Within HSE, a Ba$_{Sr}$ center (9-fold site) in Sr$_{5}$Ag$_{2}$In (Fmmm) (1 in 20) is found to have a D(E) averaged from about 0.4 eV below to about 0.4 eV above E$_{F}$ of 0.641 states/eV per atom.
SrRh$_{4}$P$_{3}$ (P4/mmm) was studied in rev-vdW-DF2, where its D(E) averaged from about 0.4 eV below to about 0.4 eV above E$_{F}$ equals 0.377 states/eV per atom.
Ti$_{4}$SnBiN$_{2}$ (P-6m2) was studied in OFR2, where its D(E) averaged from about 0.4 eV below to about 0.4 eV above E$_{F}$ equals 0.589 states/eV per atom.
A Fe$_{Pt}$ center (site 2 of 2) in Pt$_{3}$AuZn$_{4}$ (P4/mmm) (1 in 12) was studied in GGA-PBEsol, where its D(E) averaged from about 0.4 eV below to about 0.4 eV above E$_{F}$ equals 0.312 states/eV per atom, its spin polarisation near the Fermi level equals -19.48 %, its net spin magnetisation per cell equals 1.991 μB and its maximum local spin moment equals 2.252 μB.
Within OFR2, Ba$_{6}$GaSb$_{2}$ (P31m) is found to have a D(E) averaged from about 0.4 eV below to about 0.4 eV above E$_{F}$ of 1.015 states/eV per atom.
ordered Zr$_{0.25}$Ti$_{0.75}$N (I4/mmm) was studied in MS1, where its D(E) averaged from about 0.4 eV below to about 0.4 eV above E$_{F}$ equals 0.421 states/eV per atom.
Within r²SCAN, a V$_{Bi}$[0] center (9-fold site) in Ba$_{2}$Ca$_{4}$Bi$_{3}$F$_{2}$ (I4/mmm) (33-atom cell) is found to have a D(E) averaged from about 0.4 eV below to about 0.4 eV above E$_{F}$ of 0.558 states/eV per atom.
ScTiCu$_{4}$Al$_{2}$ (Fddd) was studied in GGA-PBEsol, where its D(E) averaged from about 0.4 eV below to about 0.4 eV above E$_{F}$ equals 0.332 states/eV per atom.
Within r2SCAN+rVV10, Hf$_{5}$ZrMnZn$_{5}$ (Imm2) is found to have a D(E) averaged from about 0.4 eV below to about 0.4 eV above E$_{F}$ of 0.443 states/eV per atom.
Within r2SCAN+D3(BJ), substitutional nitrogen on the sulfur site (next to 1 Mo and 2 Nb) in Mo2NbReS8 (Pmm2) (1 in 16) is found to have a D(E) averaged from about 0.4 eV below to about 0.4 eV above E$_{F}$ of 0.364 states/eV per atom.
A Cu$_{Al}$ center in L21 NbRu$_{2}$Al (1 in 8) was studied in rev-vdW-DF2, where its D(E) averaged from about 0.4 eV below to about 0.4 eV above E$_{F}$ equals 0.396 states/eV per atom.
stannite-type copper cobalt germanium sulfide was studied in GGA-PBEsol (remark: not the ground state; doubtful: the moment doesn't fit the electron count, so bands are partly filled on this k-mesh), where its D(E) averaged from about 0.4 eV below to about 0.4 eV above E$_{F}$ equals 0.480 states/eV per atom, its spin polarisation near the Fermi level equals -42.35 % and its maximum local spin moment equals 1.826 μB.
A Pd$_{Cu}$ center in Ca$_{3}$Cu$_{2}$Al$_{7}$ (C2/m) (1 in 6) was studied in HSE, where its D(E) averaged from about 0.4 eV below to about 0.4 eV above E$_{F}$ equals 0.329 states/eV per atom.
A V$_{Ir}$[0] center (14-fold site) in Ir$_{3}$RhIn$_{4}$ (I4/mmm) (32-atom cell) was studied in HSE, where its D(E) averaged from about 0.4 eV below to about 0.4 eV above E$_{F}$ equals 0.360 states/eV per atom.
An Al$_{In}$ center in La$_{3}$RhIn$_{3}$Si$_{2}$ (P31m) (1 in 9) was studied in r²SCAN, where its D(E) averaged from about 0.4 eV below to about 0.4 eV above E$_{F}$ equals 0.399 states/eV per atom.
Within OFR2, ScTi$_{2}$Ru$_{3}$ (P4/mmm) is found to have a D(E) averaged from about 0.4 eV below to about 0.4 eV above E$_{F}$ of 0.404 states/eV per atom.
Within r2SCAN+D3(BJ), a V$_{Se}$[0] center (next to 2 Al and 1 Sb) in AlSbSe$_{4}$ (C2/m) (36-atom cell) is found to have a D(E) averaged from about 0.4 eV below to about 0.4 eV above E$_{F}$ of 0.336 states/eV per atom.
Within vdW-DF3-opt1, an Al$_{i}$[0] center in RuAl$_{5}$ (I4/mcm) (24-atom cell) is found to have a D(E) averaged from about 0.4 eV below to about 0.4 eV above E$_{F}$ of 0.405 states/eV per atom.
Mo substituting for V in Y2VIr3 (R-3m) (1 in 4) was studied in r2SCAN+SOC, where its D(E) averaged from about 0.4 eV below to about 0.4 eV above E$_{F}$ equals 0.563 states/eV per atom.
Within GGA-PBEsol, δ-tungsten mononitride (P-6m2) is found to have a D(E) averaged from about 0.4 eV below to about 0.4 eV above E$_{F}$ of 0.505 states/eV per atom.
Hf$_{5}$ZnSb$_{3}$ (P6$_{3}$/mcm) was studied in GGA-PBEsol, where its D(E) averaged from about 0.4 eV below to about 0.4 eV above E$_{F}$ equals 0.471 states/eV per atom.
Ba$_{2}$Pt$_{4}$NiGe$_{3}$ (P-4m2) was studied in vdW-DF3-opt2, where its D(E) averaged from about 0.4 eV below to about 0.4 eV above E$_{F}$ equals 0.762 states/eV per atom.
Within HSE, Ru$_{5}$Rh$_{2}$Al$_{7}$ (P2/m) is found to have a D(E) averaged from about 0.4 eV below to about 0.4 eV above E$_{F}$ of 0.386 states/eV per atom.
A Sn$_{Ga}$ center in IrGa$_{4}$Al (I4/mcm) (1 in 16) was studied in r2SCAN+D3(BJ)-ATM (remark: doubtful), where its D(E) averaged from about 0.4 eV below to about 0.4 eV above E$_{F}$ equals 0.319 states/eV per atom.
TaSn$_{3}$S$_{7}$Se (P3m1) was studied in vdW-DF3-opt2, where its D(E) averaged from about 0.4 eV below to about 0.4 eV above E$_{F}$ equals 0.209 states/eV per atom.
A Hf$_{Y}$ center (next to 12 Ir, 1 Y and 3 Zr) in Y$_{3}$ZrIr$_{8}$ (Cm) (1 in 9) was studied in r2SCAN-L, where its D(E) averaged from about 0.4 eV below to about 0.4 eV above E$_{F}$ equals 0.733 states/eV per atom.
Hf$_{3}$GaN (Cmcm) was studied in rMS-RPBEl, where its D(E) averaged from about 0.4 eV below to about 0.4 eV above E$_{F}$ equals 0.502 states/eV per atom.
Si substituting for C (site 1 of 3) in Hf5TiC3N3 (P3m1) (1 in 9) was studied in GGA-PBEsol, where its D(E) averaged from about 0.4 eV below to about 0.4 eV above E$_{F}$ equals 0.263 states/eV per atom.
Within HSE, an In$_{Sn}$ center in NiAs-type SnCu (12.5% In) is found to have a D(E) averaged from about 0.4 eV below to about 0.4 eV above E$_{F}$ of 0.290 states/eV per atom.
Within mBEEF, a Vac$_{V}$[0] center in VB$_{3}$ (R-3m) (32-atom cell) is found to have a D(E) averaged from about 0.4 eV below to about 0.4 eV above E$_{F}$ of 0.273 states/eV per atom.
A Ta$_{Rh}$ center in NbRh$_{3}$ (Pm-3m) (8.33% Ta) was studied in GGA-PBEsol, where its D(E) averaged from about 0.4 eV below to about 0.4 eV above E$_{F}$ equals 0.659 states/eV per atom.
Within HSE, a Si$_{Al}$ center in Ag$_{5}$Al (Cm) (1 in 6) is found to have a D(E) averaged from about 0.4 eV below to about 0.4 eV above E$_{F}$ of 0.225 states/eV per atom.